Calculated properties

Q: What does HSE06 hybrid DFT give for Ge1 Si1 Ti2 (space group Pmmm)?
A: The density of states within about 0.2 eV of the Fermi level is 0.337 states/eV per atom and the mean Fermi velocity is 4.910 10⁵ m/s.

Q: What does HSE06 hybrid DFT give for Ag4 Bi1 Cu4 Sb3 (space group P-43m)?
A: The density of states within about 0.4 eV of the Fermi level is 0.328 states/eV per atom, the highest zone-centre vibration of the computed cell is 179.5 cm⁻¹ and the energy of mixing from AgCuSb and AgCuBi in the F-43m structure is 0.086 meV/atom.

Task: estimate the DFT-LDA result for Ga3 Mg1 O1 (space group Pm-3m) (remark: without LO-TO splitting).
Answer: top optical phonon 172 cm⁻¹

Q: What does MS-B86bl give for Ga2 S1 Se1 Te2 Zn1 (space group P1) (remark: doubtful)?
A: The hole mass (harmonic mean over directions) is 0.274 m_e.

Q: What does HSE06+BSE give for Ag2HfBr4Cl2 (space group C2/m)?
A: The binding energy of the lowest direct exciton is 0.982 eV and the energy of the lowest bright exciton is 2.638 eV.

Task: estimate the r²SCAN+rVV10 result for B1 Ni1 Pt2 Y1 (space group P4/mmm).
Answer: density of states within about 0.2 eV of the Fermi level 0.595 states/eV per atom

Q: What does WC give for Al1 C2 In1 Nb4 (space group P-6m2) (remark: doubtful: it includes the strain energy of another functional's geometry)?
A: The energy of formation is -0.5 eV per atom.

Q: What does DFT (PBEsol) give for magnesium dioxide (MgO₂) (space group Cmcm)?
A: The energy of formation is -1.5 eV per atom.
As measured, MgO2 (Pa-3) has a formation enthalpy of -622 kJ/mol (298 K).

Task: estimate the HSE06 hybrid DFT result for Al2 Ge1 Ru2 (space group P-3m1) (remark: without LO-TO splitting).
Answer: top optical phonon 365 cm⁻¹

Task: estimate the TASK result for Ga2 In2 N5 Ti1 (space group R3m) (same cell size and shape as In₂Ga₂AlN₅).
Answer: density of states within about 0.2 eV of the Fermi level 0.071 states/eV per atom, spin polarisation near the Fermi level 47.54 % and largest spin moment on one atom 0.625 μB

Q: What does DFT (PBEsol) give for CsRbNa2Ti2O6 (space group Amm2) (remark: doubtful)?
A: The hole mass (harmonic mean over directions) is 1.895 m_e.

Task: estimate the DFT (PBEsol) result for F3 Li2 Rb1 (space group Immm) (remark: without LO-TO splitting).
Answer: top optical phonon 461 cm⁻¹